Computed values

According to LAK, WSiC₂ (P6₃mc) (-3% uniaxial deformation along [0001]) has a density of states within about 0.2 eV of the Fermi energy of 0.426 states/eV per atom.
According to r2SCAN, RuCoNiSi6 (P3m1) (+1.5% biaxial strain in the (0001) plane) has a density of states within about 0.2 eV of the Fermi energy of 0.349 states/eV per atom.
At the PBEsol level, ordered W₀.₅Mo₀.₅ (Cmmm) (+1.6% uniaxial deformation along [001]) shows a density of states within about 0.2 eV of the Fermi energy of 0.555 states/eV per atom and a Fermi-surface average of v_F of 7.596 10⁵ m/s.
At the PBE level, Ta₂TiC₃ (P3̄m1) (-2.25% (112̄0) biaxial strain, out-of-plane dimension fixed) (remark: doubtful: the average over energy may be far from the value at the Fermi level itself, and can even change the other way) shows a density of states within about 0.2 eV of the Fermi energy of 0.311 states/eV per atom.
According to r2SCAN, TiN has a density of states within about 0.2 eV of the Fermi energy of 0.396 states/eV per atom and a Fermi-surface average of v_F of 7.466 10⁵ m/s.
According to r2SCAN, AuCo₄In₃ (P6̄m2) has a density of states within about 0.2 eV of the Fermi energy of 0.822 states/eV per atom, a spin polarisation of the electronic states near the Fermi level of -61.58 % and a largest on-site spin moment of 2.112 μB.
According to PBE, Ag (Cmcm) has a density of states within about 0.2 eV of the Fermi energy of 0.249 states/eV per atom, a Fermi-surface average of v_F of 12.90 10⁵ m/s and an E − E_fcc of 99.94 meV/atom.
According to PBEsol, NiZnInSb (P3m1) (+1.5% (0001) biaxial strain, out-of-plane dimension fixed) has a density of states within about 0.2 eV of the Fermi energy of 0.409 states/eV per atom, a Fermi-surface average of v_F of 7.451 10⁵ m/s, a strain energy per atom of 5.354 meV/atom and a mean in-plane normal stress in the tension-positive convention of 2.757 GPa.
According to PBE+SOC, Cu3Au-type PdAu₃ (+3% uniaxial deformation along [001]) has a density of states within about 0.2 eV of the Fermi energy of 0.347 states/eV per atom.
According to PBEsol, Fe₄RhCo₃ (P4/mmm) (pressurized to 6 GPa) has a density of states within about 0.2 eV of the Fermi energy of 0.826 states/eV per atom, a spin polarisation of the electronic states near the Fermi level of -60.59 % and a largest on-site spin moment of 2.787 μB.
At the LDA level, ordered SnS₀.₂₅Se₀.₇₅ (Pmm2) (in the unit cell of Zn₄SSe₃) shows a density of states within about 0.2 eV of the Fermi energy of 0.411 states/eV per atom.
At the PW91 level, WP (P-6m2) shows a density of states within about 0.2 eV of the Fermi energy of 0.404 states/eV per atom and a Fermi-surface average of v_F of 6.503 10⁵ m/s.